Calculated properties

hybrid DFT (HSE06) run on CsH₂AsO₄ (Fdd2, No. 43) finished: calculated least direct gap = 6.06 eV
r2SCAN with spin-orbit coupling run on CsSnI3 (Cmcm) finished: band gap with spin-orbit coupling in r2SCAN = 1.69 eV
r2SCAN+rVV10 run on Sr5Bi2Te2S6 (P-3m1) finished: magnetic moment = 0.00 μB per atom
the learned potential PET-OMATPES, at its own relaxed structure and not DFT's run on La₂USb₂As₃ (P4/nmm, No. 129) finished: volume in a learned potential, at its own relaxed structure = 27.67 Å³ per atom, formation energy in a learned potential, at its own relaxed structures = -1.119 eV per atom, energy above rivals in a learned potential, at its own relaxed structures = 104 meV per atom
DFT (r2SCAN) run on TaRhP (Pnma, No. 62) finished: formation energy = -0.86 eV per atom
r2SCAN+U run on SrNiF₅ (P4₂/mmc, No. 131) finished: magnetic moment = 0.00 μB per atom
DFT (r2SCAN) run on MgFe2O4 (R-3m) finished: magnetic moment = 0.00 μB per atom; vs measured: MgFe2O4 (spinel, Fd-3m): saturation moment per atom = 0.157 μB
DFT (r2SCAN) run on Na₂TlGdO₄ (Fmmm, No. 69) finished: mass that the first step gives off as O2 = 3.4 %